DFT results

1. Co₂Rh₅Pt₂ [C2/m]: r2SCAN Co-3d N(EF) per eV per Co atom 0.85, Rh-4d N(EF) per eV per Rh atom 1.11, Pt-5d N(EF) per eV per Pt atom 0.61
2. Fe5Ni2Ir [I4/mmm]: r2SCAN Fe-3d N(EF) per eV per Fe atom 0.68, Ni-3d N(EF) per eV per Ni atom 0.83, Ir-5d N(EF) per eV per Ir atom 0.24
3. La₆Sb₂TeS₃ [C2/m]: r2SCAN+rVV10 La-5d N(EF) per eV per La atom 0.60, La-4f N(EF) per eV per La atom 0.12, Sb-5s N(EF) per eV per Sb atom 0.002, Sb-5p N(EF) per eV per Sb atom 0.12, Te-5s N(EF) per eV per Te atom 0.002, Te-5p N(EF) per eV per Te atom 0.057
4. Sr₂Zn₃ [Cmce]: r2SCAN Sr-4d N(EF) per eV per Sr atom 0.73, Zn-3d N(EF) per eV per Zn atom 0.006
5. Mg3HfPt2 [Pmc21]: r2SCAN Hf-5d N(EF) per eV per Hf atom 1.11, Pt-5d N(EF) per eV per Pt atom 0.15
6. ordered ScSb₀.₇₅P₀.₂₅ [Cmmm]: r2SCAN Sc-3d N(EF) per eV per Sc atom 0.20, Sb-5s N(EF) per eV per Sb atom 0.001, Sb-5p N(EF) per eV per Sb atom 0.10, P-3p N(EF) per eV per P atom 0.055
7. Ti₃Pd₁₂Ag [P4/mmm]: r2SCAN Ti-3d N(EF) per eV per Ti atom 0.41, Pd-4d N(EF) per eV per Pd atom 0.35, Ag-4d N(EF) per eV per Ag atom 0.11
8. SrRh₄Ga₆ [P6̄m2]: r2SCAN Sr-4d N(EF) per eV per Sr atom 0.38, Rh-4d N(EF) per eV per Rh atom 0.50, Ga-4s N(EF) per eV per Ga atom 0.065, Ga-4p N(EF) per eV per Ga atom 0.34
9. Ba3NiRuIrO9 [P-3m1]: r2SCAN+U Ba-5d N(EF) per eV per Ba atom 0.063, Ni-3d N(EF) per eV per Ni atom 0.095, Ru-4d N(EF) per eV per Ru atom 0.13, Ir-5d N(EF) per eV per Ir atom 2.29, O-2p N(EF) per eV per O atom 0.23
10. Y₃RhPt₂ZnIn₂ [Amm2]: r2SCAN Y-4d N(EF) per eV per Y atom 0.91, Rh-4d N(EF) per eV per Rh atom 0.53, Pt-5d N(EF) per eV per Pt atom 0.18, Zn-3d N(EF) per eV per Zn atom 0.011, In-5s N(EF) per eV per In atom 0.045, In-5p N(EF) per eV per In atom 0.64
11. Mg2AgAu3 [P4/mmm]: r2SCAN Ag-4d N(EF) per eV per Ag atom 0.037, Au-5d N(EF) per eV per Au atom 0.050
12. La2Y2Rh3 [I213]: r2SCAN La-5d N(EF) per eV per La atom 0.53, La-4f N(EF) per eV per La atom 0.080, Y-4d N(EF) per eV per Y atom 0.60, Rh-4d N(EF) per eV per Rh atom 0.19
13. BaAgSe₂ [P4/mmm]: r2SCAN+rVV10 Ag-4d N(EF) per eV per Ag atom 0.099, Ba-5d N(EF) per eV per Ba atom 0.041, Se-4p N(EF) per eV per Se atom 0.49
14. Cs₄AuSe [I4₁/amd]: r2SCAN Au-5d N(EF) per eV per Au atom 0.003, Se-4p N(EF) per eV per Se atom 0.12
15. Ba₅Sr₆ [Immm]: r2SCAN Ba-5d N(EF) per eV per Ba atom 0.77, Sr-4d N(EF) per eV per Sr atom 0.59
16. Sr₃CeFe₂O₉ [P3̄m1]: r2SCAN+U Sr-4d N(EF) per eV per Sr atom 0.001, Ce-5d N(EF) per eV per Ce atom 0.009, Ce-4f N(EF) per eV per Ce atom 0.085, Fe-3d N(EF) per eV per Fe atom 0.095, O-2p N(EF) per eV per O atom 0.075
17. Sr₂Pd₁₂P₇ [P3̄]: r2SCAN Sr-4d N(EF) per eV per Sr atom 0.40, Pd-4d N(EF) per eV per Pd atom 0.44, P-3p N(EF) per eV per P atom 0.59
18. Hf2ZrPd3 [P4/mmm]: r2SCAN Hf-5d N(EF) per eV per Hf atom 0.95, Zr-4d N(EF) per eV per Zr atom 1.26, Pd-4d N(EF) per eV per Pd atom 0.24
19. Sr₃Mg₂Zn [P4/mmm]: r2SCAN Sr-4d N(EF) per eV per Sr atom 0.95, Zn-3d N(EF) per eV per Zn atom 0.005
20. PdCu₂ [C2/m]: r2SCAN Pd-4d N(EF) per eV per Pd atom 0.21, Cu-3d N(EF) per eV per Cu atom 0.13
21. Pd₈Al₂Si [C2/m]: r2SCAN Pd-4d N(EF) per eV per Pd atom 0.22, Al-3p N(EF) per eV per Al atom 0.33, Si-3p N(EF) per eV per Si atom 0.35
22. La3ZnN [Pm-3m]: r2SCAN+rVV10 La-5d N(EF) per eV per La atom 1.00, La-4f N(EF) per eV per La atom 0.075, Zn-3d N(EF) per eV per Zn atom 0.011, N-2p N(EF) per eV per N atom 0.036
23. Au3Se5 [P1]: r2SCAN+rVV10 Au-5d N(EF) per eV per Au atom 0.044, Se-4p N(EF) per eV per Se atom 0.076
24. Ir6Sn5B2 [P-62m]: r2SCAN Ir-5d N(EF) per eV per Ir atom 0.21, Sn-5s N(EF) per eV per Sn atom 0.043, Sn-5p N(EF) per eV per Sn atom 0.13, B-2p N(EF) per eV per B atom 0.074
25. La₃HfP₅ [P6₃/mcm]: r2SCAN La-5d N(EF) per eV per La atom 0.066, La-4f N(EF) per eV per La atom 0.048, Hf-5d N(EF) per eV per Hf atom 0.18, P-3p N(EF) per eV per P atom 0.30
26. Ag₄In₃Sn₂ [C2/m]: r2SCAN Ag-4d N(EF) per eV per Ag atom 0.062, In-5s N(EF) per eV per In atom 0.14, In-5p N(EF) per eV per In atom 0.34, Sn-5s N(EF) per eV per Sn atom 0.095, Sn-5p N(EF) per eV per Sn atom 0.48
27. NbRh₆Zn₅ [Cmmm]: r2SCAN Nb-4d N(EF) per eV per Nb atom 0.41, Rh-4d N(EF) per eV per Rh atom 0.46, Zn-3d N(EF) per eV per Zn atom 0.016
28. V₂CrGa₂ [C2/m]: r2SCAN V-3d N(EF) per eV per V atom 0.56, Cr-3d N(EF) per eV per Cr atom 0.52, Ga-4s N(EF) per eV per Ga atom 0.019, Ga-4p N(EF) per eV per Ga atom 0.13
29. Ba₄CaLa₃Te₈ [R3̄m]: r2SCAN+rVV10 Ba-5d N(EF) per eV per Ba atom 0.53, Ca-3d N(EF) per eV per Ca atom 0.23, La-5d N(EF) per eV per La atom 1.05, La-4f N(EF) per eV per La atom 0.16, Te-5s N(EF) per eV per Te atom 0.002, Te-5p N(EF) per eV per Te atom 0.051
30. NdS₂ (neodymium disulfide) [P4/nmm]: r2SCAN Nd-5d N(EF) per eV per Nd atom 0.026, S-3p N(EF) per eV per S atom 0.20
31. Y₂Mg₃Zn₂ [C2/m]: r2SCAN Y-4d N(EF) per eV per Y atom 1.47, Zn-3d N(EF) per eV per Zn atom 0.012
32. Ac3Pt4Si2 [C2/m]: r2SCAN Ac-6d N(EF) per eV per Ac atom 0.53, Ac-5f N(EF) per eV per Ac atom 0.11, Pt-5d N(EF) per eV per Pt atom 0.25, Si-3p N(EF) per eV per Si atom 0.65